Task: estimate the Stillinger-Weber (force field) result for monoclinic Cd₃Hg₂Se₃TeS (Cm).
Answer: wavenumber of the lowest-lying optical phonon at the Brillouin zone centre (negative if imaginary) 47.40 cm-1

Task: estimate the optB86b-vdW result for tetragonal MnCo₅Ga₄ (P4/mmm).
Answer: net magnetization 0.47 Bohr magnetons per atom

Q: What does GGA-PBEsol give for trigonal HfZrSi₂C₄ (P3m1)?
A: The average volume per atom is 13.1 Å3/atom.

Task: estimate the r²SCAN result for Co4Al2Si3Ge (Cm) (at 15 GPa).
Answer: density of states within about 0.2 eV of the Fermi energy 0.264 states/eV per atom

Q: What does MACE-MPA-0 (machine-learned potential) give for tetragonal ScZnIn₂ (P4/mmm) (remark: without LO-TO splitting)?
A: The highest Γ-point phonon frequency is 213 cm-1.

Q: What does MEAM (force field) give for tetragonal Co₃Al₄ (I4/mmm) (-0.75% biaxial strain parallel to (001)) (remark: doubtful: it relaxed to a cell whose proportions differ from the given one's by over 8%)?
A: The strain-induced change in total energy is 1.008 meV/atom and the average of the two in-plane principal stresses (tension taken as positive) is -1.721 GPa.

Task: estimate the HSE06+D3(BJ) result for monoclinic C₈H₇AsO₂ (P2₁).
Answer: calculated Eg^dir 3.617 eV

Q: What does GGA-PBEsol give for tetragonal Ba₃Gd₂Se₆ (I4/mmm)?
A: The density ρ is 5.427 g cm⁻³, the mean nearest-neighbour distance is 2.829 Å, the unit cell dimension a is 5.361 Å, the c lattice constant is 25.55 Å and the average nearest-neighbor distance at the 5-coordinate Gd site is 2.722 Å.

Task: estimate the HSE06 result for TiV2W (Immm) (-2% biaxial strain in the (100) plane).
Answer: calculated bandgap energy 0.00 eV

Task: estimate the LDA result for orthorhombic KLaHf₂O₆ (Amm2) (remark: doubtful: it includes the strain energy of another functional's geometry).
Answer: heat of formation -3.61 eV/atom

Q: What does vdW-DF-cx give for V5C3P2 (R-3m) (on the lattice of Ti5C3P2)?
A: The density of states within about 0.2 eV of the Fermi energy is 0.737 states/eV per atom.

Task: estimate the r²SCAN result for CoNiPt2 (P-6m2) (on the lattice of CoNiCu2).
Answer: density of states within about 0.2 eV of the Fermi energy 0.911 states/eV per atom, spin polarization near EF -68.29 % and maximum spin magnetic moment on a single atom 1.913 Bohr magnetons

Q: What does EV93 give for rhombohedral MgCd₂Hg₂Te₅ (R3m)?
A: The calculated bandgap energy is 0.52 eV.

Task: estimate the optB88-vdW result for tetragonal MgCu₂F₁₂ (P4̄m2) (pressure: 2 GPa).
Answer: calculated bandgap energy 0.15 eV

Task: estimate the GW (G₀W₀@PBE) result for hexagonal Cs₃Cl₂Br (P6̄m2) (under uniaxial strain of +1.6% in the [0001] direction).
Answer: calculated Eg^dir 6.831 eV

Task: estimate the WC result for hexagonal FeIn (P6/mmm) (120° magnetic order).
Answer: density of states within about 0.2 eV of the Fermi energy 1.038 states/eV per atom, maximum spin magnetic moment on a single atom 1.929 Bohr magnetons and total energy with respect to the ferromagnetically initialised state 235.0 meV per Fe atom